Calculated properties

Task: estimate the DFT-HSE06 result for the N_i-C_Si associate in diamond cubic silicon (space group Fd-3m, no. 227) (charge 0, spin 1/2, about C1 symmetry, nucleus: Si with 4 Si at 2.36 to 2.45 Å, 3.37 Å from the atom with the most spin) (remark: the isotropic part lacks core polarization).
Answer: ²⁹Si a_iso -71.7 MHz and silicon-29 dipolar hyperfine coupling constant (A∥ − A_iso)/2 2.86 MHz